DFT results

Q: What does r2SCAN on HSE06 geometries give for a defect pair of a Ti substitutional on Hf and a C substitutional on O in ordered Hf0.5Zr0.5O2 (Pc) (polar orthorhombic phase, Hf and Zr in alternate (001) planes, charge -1, spin 1/2, on the O site with 2 Hf and 1 Zr at a mean 2.11 Å, about C1 symmetry, nucleus: O with 1 Hf at 2.07 Å, 2 Zr at 2.08 to 2.19 Å and 1 Ti at 2.42 Å, 2.79 Å from the atom with the most spin) (remark: this charge is never the stable one; in a test radical the isotropic part was over 25% off the all-electron value)?
A: The ¹⁷O hyperfine coupling (Axx + Ayy + Azz)/3 is -21.8 MHz and the ¹⁷O anisotropic HFCC A_aniso (A∥ = A_iso + 2A_aniso) is -4.83 MHz.

Task: estimate the r2SCAN on HSE06 geometries result for a defect pair of a Ge substitutional on Al and a Cl substitutional on O in alpha-Al2O3 (charge +1, spin 1/2, about C1 symmetry, nucleus: O with 3 Al at 1.86 to 1.98 Å and 1 Ge at 1.95 Å, 1.95 Å from the atom with the most spin) (remark: this charge is never the stable one; in a test radical the isotropic part was over 25% off the all-electron value).
Answer: ¹⁷O hyperfine coupling (Axx + Ayy + Azz)/3 -114 MHz and ¹⁷O anisotropic HFCC A_aniso (A∥ = A_iso + 2A_aniso) -19.8 MHz

Q: What does HSE give for a defect pair of a Ta substitutional on Zr and a N substitutional on O in monoclinic ZrO2 (charge -1, spin 1/2, on the O site with 4 Zr at a mean 2.21 Å, about C1 symmetry, nucleus: O with 1 Ta at 2.13 Å and 3 Zr at 2.19 to 2.28 Å, 2.13 Å from the atom with the most spin)?
A: The ¹⁷O hyperfine coupling (Axx + Ayy + Azz)/3 is 1.44 MHz, the ¹⁷O anisotropic HFCC A_aniso (A∥ = A_iso + 2A_aniso) is -4.76 MHz, the ¹⁷O quadrupolar coupling constant CQ is -1.07 MHz, the quadrupolar asymmetry parameter ηQ is 0.34, the spin density integrated over the atom's Voronoi cell is 0.051 electrons and the l = 1 component of the spin population in the atom's PAW sphere is 0.011 electrons.

Task: estimate the HSE result for a defect pair of an Y substitutional on Hf and a N substitutional on O in monoclinic HfO2 (P2_1/c) (charge -1, spin 1/2, on the O site with 4 Hf at a mean 2.20 Å, about C1 symmetry, nucleus: O with 4 Hf at 2.12 to 2.30 Å, 2.6 Å from the atom with the most spin) (remark: this charge is never the stable one).
Answer: ¹⁷O hyperfine coupling (Axx + Ayy + Azz)/3 -13.0 MHz, ¹⁷O anisotropic HFCC A_aniso (A∥ = A_iso + 2A_aniso) -5.24 MHz, ¹⁷O quadrupolar coupling constant CQ -0.76 MHz, quadrupolar asymmetry parameter ηQ 0.83, spin density integrated over the atom's Voronoi cell 0.029 electrons and l = 0 projected spin population in the atom's PAW sphere 0.002 electrons

Task: estimate the HSE result for a Pb substitutional on Ga in beta-Ga2O3 (C2/m) (charge 0, spin 1/2, on the Ga site with 6 O at a mean 2.00 Å, about Cs symmetry, nucleus: O with 3 Ga at 1.87 to 2.07 Å and 1 Pb at 2.28 Å, 2.28 Å from the atom with the most spin) (remark: this charge is never the stable one).
Answer: ¹⁷O hyperfine coupling (Axx + Ayy + Azz)/3 -56.8 MHz, ¹⁷O anisotropic HFCC A_aniso (A∥ = A_iso + 2A_aniso) -14.2 MHz, ¹⁷O quadrupolar coupling constant CQ -2.63 MHz, quadrupolar asymmetry parameter ηQ 0.47, spin density integrated over the atom's Voronoi cell 0.085 electrons and l = 0 projected spin population in the atom's PAW sphere 0.007 electrons